Calculated properties

Fe4Ir (I4/m) by DFT (r2SCAN) -> formation energy -0.14 eV per atom